compound & space group & case & method & Drude plasma frequency from r2SCAN, SOC-corrected where applicable [eV] \\
\hline
Mo$_{4}$P$_{3}$Te$_{2}$ & R3m, rhombohedral & spin-orbit: if heavy & the bands' velocities (r2SCAN, with PBEsol's spin-orbit correction) & 2.98 \\
mitrofanovite Pt$_{3}$Te$_{4}$ & R$\bar{3}$m, rhombohedral & - & the bands' velocities (r2SCAN, with PBEsol's spin-orbit correction) & 3.78 \\